Computed values

Compound & Symmetry & Functional & Result \\
\hline
La3Ag3Bi4 & I-43d & r2SCAN+rVV10 & electron DOS effective mass 0.53 m_e; effective DOS Nc (T = 300 K) 9.6e+18 cm^-3; gap to the next-higher conduction band 0.00 eV; hole mass 0.99 m_e; mdh* 5.1 m_e; Nv at 300 K 2.9e+20 cm^-3 \\
Ba2NpI8 & C2/m & r2SCAN+U & electric field gradient Vzz at Ba -4.31 ×10²¹ V/m²; EFG asymmetry (Ba) 0.78; size of the Ba NMR quadrupolar coupling CQ 24.6 MHz; highest nuclear quadrupole resonance frequency of barium 13.5 MHz \\